Computed values

[ωB97M-V//ωB97X-D3(BJ)] gas-phase dissociation SnMe3(Me-amd)⁺ → SnMe2(Me-amd)⁺ + CH3, Me-amd: N,N'-dimethylacetamidinato (remark: not checked against measurements): energy of dissociation at 0 K = 0.58 eV